Computed values

Calculations on monoclinic CsReN2F2 (C2/c, #15) with PBEsol yield an average nearest-neighbor distance around Cs (CN = 10) of 3.098 Å.